First-principles data

r2SCAN meta-GGA run on DyCu2Si2 (I4/mmm) (remark: metallic, and in good metals electrons carry most of the heat) finished: κel at room temperature from the Wiedemann–Franz relation = 76 W/m·K, B/G ratio = 1.58, longitudinal sound velocity = 5.62 km/s, S-wave velocity VS = 3.30 km/s, mean acoustic wave velocity = 3.65 km/s, Debye temperature = 437 K, κ_min = 1.1 W/m·K
r2SCAN meta-GGA run on Ca2RuZn3 (R-3m) (remark: metallic, and in good metals electrons carry most of the heat) finished: κel at room temperature from the Wiedemann–Franz relation = 18 W/m·K, B/G ratio = 2.34, longitudinal sound velocity = 4.62 km/s, S-wave velocity VS = 2.41 km/s, mean acoustic wave velocity = 2.70 km/s, Debye temperature = 303 K, κ_min = 0.75 W/m·K
r2SCAN meta-GGA run on Al2 Co1 Y1 (Cmcm) (remark: metallic, and in good metals electrons carry most of the heat) finished: κel at room temperature from the Wiedemann–Franz relation = 20 W/m·K, B/G ratio = 1.85, longitudinal sound velocity = 5.88 km/s, S-wave velocity VS = 3.30 km/s, mean acoustic wave velocity = 3.67 km/s, Debye temperature = 420 K, κ_min = 1.0 W/m·K
r2SCAN meta-GGA run on C2 Ga2 Mo3 V1 (P3m1) (remark: metallic, and in good metals electrons carry most of the heat) finished: κel at room temperature from the Wiedemann–Franz relation = 18 W/m·K, B/G ratio = 1.80, longitudinal sound velocity = 6.50 km/s, S-wave velocity VS = 3.67 km/s, mean acoustic wave velocity = 4.09 km/s, Debye temperature = 519 K, κ_min = 1.4 W/m·K